Calculated properties

PBE0-D3(BJ) on r²SCAN+rVV10 geometries predicts that one Ne atom in methyl-terminated OSG (SiCOH) with Me/Si ≈ 0.67 (Si27C18O45H54 cell) (single-cell bottleneck, center-to-nearest-atom distance 1.65 Å in the pristine glass, closest approach 2.28 Å between Ne and H) (remark: not checked against measurements; the glass is a bond-switching model; the top is approximate, as no saddle converged) has a barrier to permeation (highest point of the easiest path through the glass, relative to the free gas) of 0.07 eV and a barrier to diffusion (highest point of the easiest path through the glass, relative to the lowest site) of 0.16 eV. rev-vdW-DF2 on r²SCAN+rVV10 geometries predicts that one triplet O2 molecule in amorphous SiOCN with 11% H (modelled as Si40O40N18C10H14) (at one cell's bottleneck, in a ring of 9 Si, 2 C, 4 N and 3 O atoms, centred 1.97 Å from the nearest atom of the undisturbed glass, closest contact O to H 2.37 Å) (remark: not checked against measurements; the glass is a bond-switching model; the search can miss sites where the gas takes an electron or reacts) has a barrier to permeation (highest point of the easiest path through the glass, relative to the free gas) of 0.87 eV and a barrier to diffusion (highest point of the easiest path through the glass, relative to the lowest site) of 1.17 eV. r²SCAN on r²SCAN+rVV10 geometries gives one CH4 molecule in amorphous SiO2 (at one cell's bottleneck, in a ring of 7 Si and 7 O atoms, centred 2.26 Å from the nearest atom of the undisturbed glass, closest contact H to O 2.13 Å) (remark: not checked against measurements; a learned potential made the glass) a barrier to permeation (highest point of the easiest path through the glass, relative to the free gas) of 1.72 eV and a barrier to diffusion (highest point of the easiest path through the glass, relative to the lowest site) of 1.71 eV. PBE0-D3(BJ) on r²SCAN+rVV10 geometries gives one CH4 molecule in hydrogen-containing amorphous carbon (36 at.% H, cell formula C96H54) (bottleneck site of one cell, centred 1.35 Å from the nearest atom of the original gas-free glass, encircled by 28 C ring atoms, nearest contact hydrogen to hydrogen at 1.75 Å) (remark: not checked against measurements; the glass is a bond-switching model) a barrier to permeation (highest point of the easiest path through the glass, relative to the free gas) of 2.33 eV and a barrier to diffusion (highest point of the easiest path through the glass, relative to the lowest site) of 1.96 eV. rev-vdW-DF2 on r²SCAN+rVV10 geometries gives one He atom in amorphous carbon-doped silicon oxide (SiCOH) with a methyl/Si molar ratio of one third (represented by Si30C10O55H30) (at the bottleneck of one cell, in a ring of 13 Si and 13 O atoms, centered 1.6 Å from the nearest atom of the unperturbed glass, shortest contact He–H 2.15 Å) (remark: not checked against measurements; the glass is a bond-switching model) a barrier to permeation (highest point of the easiest path through the glass, relative to the free gas) of 0.19 eV and a barrier to diffusion (highest point of the easiest path through the glass, relative to the lowest site) of 0.24 eV. r²SCAN on r²SCAN+rVV10 geometries gives one Ar atom in amorphous hydrogenated silicon carbonitride (a-SiCN:H) containing 39 at.% hydrogen (Si36N22C28H54 model) (single-cell bottleneck, center-to-nearest-atom distance 2.02 Å in the pristine glass, closest approach 2.22 Å between Ar and H) (remark: not checked against measurements; the glass is a bond-switching model) a barrier to permeation (highest point of the easiest path through the glass, relative to the free gas) of 0.82 eV and a barrier to diffusion (highest point of the easiest path through the glass, relative to the lowest site) of 0.71 eV. rev-vdW-DF2 on r²SCAN+rVV10 geometries gives one H2O molecule in phosphorus-doped oxide (PSG) with 1 P per 8 Si (Si32P4O74 cell) (remark: not checked against measurements; the glass is a bond-switching model; in some cells a lower path may be missing, or one of the path's saddles is unconfirmed, so the barrier may be too low) a barrier to permeation (highest point of the easiest path through the glass, relative to the free gas, median over 5 cells) of 0.27 eV and a barrier to diffusion (highest point of the easiest path through the glass, relative to the lowest site, median over 5 cells) of 0.77 eV. r²SCAN on r²SCAN+rVV10 geometries predicts that one H2 molecule in hydrogenated amorphous silicon-carbon alloy (a-SiC:H) with 42 at.% H (model composition Si40C44H60) (at the limiting constriction of one model cell, a ring with 11 Si and 11 C, centered 1.59 Å from the closest atom of the gas-free glass, tightest contact H–H at 1.66 Å) (remark: not checked against measurements; the glass is a bond-switching model) has a barrier to permeation (highest point of the easiest path through the glass, relative to the free gas) of 0.85 eV and a barrier to diffusion (highest point of the easiest path through the glass, relative to the lowest site) of 0.85 eV.